Computed values

TeSe5 [P1] by HSEsol (remark: doubtful: it includes the strain energy of another functional's geometry) => energy measured from that of the C2 ordering with an unlike-pair fraction of 33% -5.854 meV per atom